First-principles data

PBEsol run on Cu₂HgGeS₄ (I4̄2m), on the lattice of Cu2FeGeS4 finished: mean distance to the closest neighbouring atom = 2.232 Å, mean distance d_avg of the 4 nearest atoms from the Hg site = 2.464 Å
PBE run on PbZnTe₂, sheet, -0.5% biaxial strain in its plane finished: mean distance to the closest neighbouring atom = 2.805 Å, out-of-plane distance between the outermost atoms = 5.288 Å, smallest first-neighbour distance of tellurium = 2.598 Å, maximum first-shell Te–neighbour separation r_max = 3.016 Å
r²SCAN run on ordered ZrS₁.₅Se₀.₅, sheet, on the lattice of Sn2S3Se finished: mean distance to the closest neighbouring atom = 2.584 Å, out-of-plane distance between the outermost atoms = 3.046 Å, mean distance d_avg of the 6 nearest atoms from the Zr site = 2.600 Å
PBE+D3(BJ) run on PtMoTeO₈ (P3m1), on the lattice of ZrMoTeO8 finished: mean distance to the closest neighbouring atom = 1.828 Å, mean distance d_avg of the 6 nearest atoms from the Pt site = 1.992 Å
PBEsol run on AgGaSeTe, sheet, on the lattice of InGaSeTe finished: mean distance to the closest neighbouring atom = 2.558 Å, out-of-plane distance between the outermost atoms = 4.885 Å, mean distance d_avg of the 4 nearest atoms from the Ag site = 2.620 Å
PBEsol run on NaLiP₂Se₄ (Cm), on the lattice of NaLiAs2Se4 finished: mean distance to the closest neighbouring atom = 2.369 Å, average distance from the P site to its first coordination shell = 2.454 Å
PBEsol run on InAlPAs (R3m), on the lattice of InGaPAs finished: mean distance to the closest neighbouring atom = 2.472 Å, mean distance d_avg of the 4 nearest atoms from the Al site = 2.446 Å
PBEsol run on Ag₂Cd (I4/mmm) (remark: doubtful) finished: mean distance to the closest neighbouring atom = 2.834 Å
PBEsol run on 6H-silicon carbide, +4.5% biaxial strain in the (0001) plane, other dimensions held finished: mean distance to the closest neighbouring atom = 1.909 Å, smallest first-neighbour distance of silicon = 1.906 Å, maximum first-shell Si–neighbour separation r_max = 1.958 Å
PBE run on YScTa₂O₈ (C2), +1.5% biaxial strain in the (001) plane, other dimensions held finished: mean distance to the closest neighbouring atom = 1.973 Å, smallest first-neighbour distance of oxygen = 1.892 Å, maximum first-shell O–neighbour separation r_max = 1.977 Å
PBE run on CoFe (C2/m), +4.5% uniaxial strain along [010], other dimensions held finished: mean distance to the closest neighbouring atom = 2.447 Å, smallest first-neighbour distance of cobalt = 2.434 Å, maximum first-shell Co–neighbour separation r_max = 2.530 Å
PBEsol run on MgCdZn2O4 (P3m1), -3% uniaxial strain along [1-100], other dimensions held finished: mean distance to the closest neighbouring atom = 1.973 Å, smallest first-neighbour distance of magnesium = 1.939 Å, maximum first-shell Mg–neighbour separation r_max = 1.973 Å
LDA run on ZrSSe, sheet finished: mean distance to the closest neighbouring atom = 2.562 Å, out-of-plane distance between the outermost atoms = 3.183 Å, lattice parameter a = 3.650 Å, lattice constant b = 18.95 Å, mean distance d_avg of the 6 nearest atoms from the Zr site = 2.589 Å
PBE run on CaGaGeH (P3m1), +2% biaxial strain in the (0001) plane (remark: doubtful) finished: mean distance to the closest neighbouring atom = 2.123 Å
PBEsol run on Co₂MnSb (Fm3̄m), on the lattice of Co2MnGa finished: mean distance to the closest neighbouring atom = 2.439 Å, mean distance d_avg of the 8 nearest atoms from the Sb site = 2.439 Å
PBE run on ScTiN2 (Pmmn), on the lattice of ScInN2 finished: mean distance to the closest neighbouring atom = 2.262 Å, mean distance d_avg of the 6 nearest atoms from the Ti site = 2.271 Å
PBEsol run on ZrGe3O8 (Pm), on the lattice of ZrTi3O8 finished: mean distance to the closest neighbouring atom = 1.838 Å, mean distance d_avg of the 5 nearest atoms from the Ge site = 1.876 Å
PBEsol run on MnFe₂ (C2/m), +1.5% biaxial strain in the (001) plane, other dimensions held finished: mean distance to the closest neighbouring atom = 2.439 Å, smallest first-neighbour distance of iron = 2.431 Å, maximum first-shell Fe–neighbour separation r_max = 2.524 Å
PBEsol run on beta-tridymite silicon dioxide, +2.4% biaxial strain in the (0001) plane, other dimensions held finished: mean distance to the closest neighbouring atom = 1.633 Å, smallest first-neighbour distance of silicon = 1.626 Å, maximum first-shell Si–neighbour separation r_max = 1.639 Å
PBEsol run on FePtNi₆ (P4/mmm), +3.38% shear strain between [100] and [001] finished: mean distance to the closest neighbouring atom = 2.439 Å, smallest first-neighbour distance of nickel = 2.410 Å, maximum first-shell Ni–neighbour separation r_max = 2.612 Å
PBE run on RuNbO₄ (Cmmm), +6.75% shear strain between [100] and [001] finished: mean distance to the closest neighbouring atom = 2.008 Å, smallest first-neighbour distance of niobium = 2.009 Å, maximum first-shell Nb–neighbour separation r_max = 2.018 Å
PBEsol run on rubidium trisulfide (Cmc2₁), on the lattice of Cs2S3 finished: mean distance to the closest neighbouring atom = 2.582 Å, average distance from the Rb site to its first coordination shell = 3.530 Å
r²SCAN run on ordered PbS₀.₅Se₀.₅ (R3̄m), on the lattice of Hg2SSe finished: mean distance to the closest neighbouring atom = 2.802 Å, mean distance d_avg of the 6 nearest atoms from the Pb site = 2.822 Å
PBEsol run on SrPbZrTiO6 (Pmm2), on the lattice of BaSrZrTiO6 finished: mean distance to the closest neighbouring atom = 2.064 Å, mean distance d_avg of the 12 nearest atoms from the Pb site = 2.916 Å
r2SCAN+D3(BJ) run on ruthenium(VIII) oxide (C2/c), at 6 GPa (remark: doubtful) finished: mean distance to the closest neighbouring atom = 1.685 Å, smallest first-neighbour distance of oxygen = 1.684 Å, maximum first-shell O–neighbour separation r_max = 1.685 Å
PBE+D3(BJ) run on In₃Ga₃S₂Se₄ (Cm), -2.25% biaxial strain in the (001) plane, other dimensions held finished: mean distance to the closest neighbouring atom = 2.491 Å, smallest first-neighbour distance of selenium = 2.476 Å, maximum first-shell Se–neighbour separation r_max = 2.616 Å
PBE run on IrCo₂Ni (Pmmm), +2.4% shear strain between [010] and [001] (remark: not the ground state) finished: mean distance to the closest neighbouring atom = 2.496 Å, smallest first-neighbour distance of nickel = 2.510 Å, maximum first-shell Ni–neighbour separation r_max = 2.584 Å
PBE run on Ga4PAsSb2 (Cm), -3% biaxial strain in the (001) plane, other dimensions held finished: mean distance to the closest neighbouring atom = 2.444 Å, smallest first-neighbour distance of phosphorus = 2.349 Å, maximum first-shell P–neighbour separation r_max = 2.413 Å
r²SCAN run on RbAu4In2 (I4/mcm), +1.6% uniaxial strain along [001], other dimensions held finished: mean distance to the closest neighbouring atom = 2.885 Å, smallest first-neighbour distance of indium = 2.821 Å, maximum first-shell In–neighbour separation r_max = 2.980 Å
PBE run on vanadium dioxide (P4₂/mnm), on the lattice of SnO2 finished: mean distance to the closest neighbouring atom = 2.050 Å, mean distance d_avg of the 6 nearest atoms from the V site = 2.085 Å
PBE run on Rh2O3(II)-type indium sesquioxide, +2.25% shear strain between [010] and [100] finished: mean distance to the closest neighbouring atom = 2.170 Å, smallest first-neighbour distance of indium = 2.159 Å, maximum first-shell In–neighbour separation r_max = 2.346 Å
PBEsol run on Sr2CuAsO6 (Fm-3m), on the lattice of Sr2CuSbO6 finished: mean distance to the closest neighbouring atom = 2.085 Å, mean distance d_avg of the 6 nearest atoms from the As site = 1.889 Å